[r2SCAN] Ni4GaAl3 (R3): density of states at the Fermi level = 0.29 per eV per atom
[r2SCAN] DyAl3 (P63/mmc): interband part of Im ε(ω) at a photon energy of 3 eV = 22, interband part of Im ε(ω) at a photon energy of 5 eV = 7.8
[r2SCAN+rVV10] sodium stannate trihydrate (Na2Sn(OH)6) (R-3): 1s-projected electron count per H site in the occupied bands = 0.3, H 1s-band center vs. VBM (occupied states) = -4.86 eV
[HSE06] K2Pb(BO3)2 (R-3m): computed energy gap = 2.06 eV
[r2SCAN] Mg3RhIn (Cmcm): average atomic basin volume of magnesium from Bader analysis = 7.3 Å3, average atomic basin volume of rhodium from Bader analysis = 41.9 Å3, average atomic basin volume of indium from Bader analysis = 33.7 Å3
[r2SCAN] YCo9Si4 (I4/mcm): EFG Vzz (Y) = 2.99 ×10²¹ V/m², asymmetry parameter η of the Y EFG tensor = 0.00, EFG Vzz (Si) = -2.09 ×10²¹ V/m², asymmetry parameter η of the Si EFG tensor = 0.76
[r2SCAN] TiIr6Al5 (Immm): bare conduction-electron plasma energy Ep = 3.41 eV, lowest principal unscreened plasma frequency = 1.55 eV, lowest plasmon frequency = 21.36 eV, percentage of solar radiation absorbed by an opaque slab = 49 %, light transmittance τv of a 10 nm layer = 29 %, width of the hyperbolic frequency range = 0.03 eV
[r2SCAN+rVV10 shifted to the HSE06 gap] C26H38N4NiO4 (P-1): direct absorption onset at α = 1 μm⁻¹ = 3.15 eV, computed onset–gap separation (E_onset − E_gap) = 0.08 eV, direct absorption onset at α = 10 μm⁻¹ = 3.63 eV, direct absorption coefficient at 589 nm = 0.00 per μm, photovoltaic efficiency limit of a 0.5 μm film from direct optical transitions = 2.7 %
[r2SCAN] Zr2FeZn (P4/mmm): EFG Vzz (Zn) = 0.10 ×10²¹ V/m², asymmetry parameter η of the Zn EFG tensor = 0.00, absolute value of the nuclear quadrupole coupling constant of zinc = 0.309 MHz, highest nuclear quadrupole resonance frequency of zinc = 0.093 MHz
[r2SCAN+rVV10] CH8BeF4LiNO (P21/c): B/G = 2.04, longitudinal wave speed cL = 4.56 km s⁻¹, S-wave velocity VS = 2.48 km s⁻¹, Debye velocity = 2.77 km s⁻¹, TD = 408 K, minimum lattice thermal conductivity κ_min = 1.3 W m⁻¹ K⁻¹
[HSE06] C16H16N2O3 (P-1): computed energy gap = 3.38 eV
[r2SCAN] NdAu2Si2 (I4/mmm): interband part of Im ε(ω) at a photon energy of 3 eV = 18, interband part of Im ε(ω) at a photon energy of 5 eV = 6.6
[r2SCAN] Zr3O (R32): NN Zr–O separation = 2.27 angstrom
[r2SCAN] quasi-skutterudite Ca3Ir4Sn13: elastic constant C11 = 158 GPa, elastic constant C12 = 49.8 GPa, elastic constant C44 = 24.9 GPa
[r2SCAN] LaNdCu2O2Te2 (P4mm): absolute value of the nuclear quadrupole coupling constant of copper = 3.09 MHz, highest nuclear quadrupole resonance frequency of copper = 1.54 MHz, EFG Vzz (O) = -0.83 ×10²¹ V/m², asymmetry parameter η of the O EFG tensor = 0.23, absolute value of the nuclear quadrupole coupling constant of oxygen = 0.514 MHz, highest nuclear quadrupole resonance frequency of oxygen = 0.153 MHz
[r2SCAN+rVV10] CaYAuTe3 (P21/m): B/G = 2.11, longitudinal wave speed cL = 3.22 km s⁻¹, S-wave velocity VS = 1.74 km s⁻¹, Debye velocity = 1.94 km s⁻¹, TD = 187 K, minimum lattice thermal conductivity κ_min = 0.39 W m⁻¹ K⁻¹